DFT results

- Y3TaO7 (Cmcm), zirconium replacing yttrium (8-fold site), doped with 16.7% zirconium: DFT-PBE M_tot per cell 0.999 μ_B, largest single-site spin moment (m_max) 0.488 μ_B
- rock-salt cesium fluoride, neutral vacancy on the fluorine sublattice, supercell of 32 atoms: DFT-PBE average displacement of first-nearest-neighbor atoms away from the defect site 0.104 Å, maximum displacement of a host atom from its unrelaxed position 0.104 Å
- Bi3Se4 (R-3m), 2D sheet, 1L: PBE+D3(BJ) E_vac − E_F 4.51 eV
- YSc2In2N5 (C2/m), neutral vacancy on the nitrogen sublattice (next to 3 In, 1 Sc and 2 Y), supercell of 30 atoms: DFT-r2SCAN largest single-site spin moment (m_max) 0.059 μ_B
- Ta5NbN6 (P-62m), (10-10) slab, 4.5 Å slab: DFT-PBEsol mean nearest-neighbour (NN) spacing 1.998 Å, geometric slab thickness excluding atomic radii 3.437 Å, shortest nearest-neighbor distance 1.982 Å
- Th3B2C3 (P2/m), O substituting for B, 1 in 8: MACE-MPA-0 (machine-learned potential) substitution energy E_sub -1.40 eV
- NbNiAl2 (I-4m2): DFT-PBE DOS within ~0.4 eV of E_F 0.827 states/eV per atom
- Li5Al4 (P-3m1), (11-20) slab, 6.7 Å slab: SevenNet-0 (machine-learned potential) surface formation energy 0.73 J m⁻²
- ordered NiGe0.5Si0.5 (P21/m): DFT-PBE V/N 13.0 Å^3/atom
- ordered Ge0.5Si2.5N4 (I-4), aluminum replacing silicon (site 1 of 2), substituted fraction x = 1/10: PET-MAD-S 1.6+D3(BJ) (machine-learned potential) substitution energy E_sub 0.80 eV
- Sn2CGe (P3m1): DFT-PBEsol (remark: doubtful: it includes the strain energy of another functional's geometry) formation energy from the elements 0.66 eV atom⁻¹
- PtAl3 (Pm-3m): DFT-PBE DOS within ~0.4 eV of E_F 0.426 states/eV per atom
- Si4GeC3 (P-43m), neutral vacancy on the germanium sublattice, 32 atoms per supercell, pure elements as reference: DFT-r2SCAN (remark: doubtful) E_f 1.55 eV
- SnGe2SeTe2 (Cm), (010) slab, 10.4 Å slab: PW91 (remark: doubtful: it includes the strain energy of another functional's geometry) surface formation energy 0.25 J m⁻²
- AuInSeTe (R3m), mercury replacing indium, substituted fraction x = 1/7: DFT-PBE a-axis lattice constant 4.514 Å, unit cell dimension c 21.83 Å, average distance from the dopant site to its 4 nearest neighbors 2.875 Å, per-atom volume change ΔV/V_0 -0.893 %
- NaCl-type yttrium arsenide, (001) slab, 17.2 Å slab: WC calculated energy band gap 0.00 eV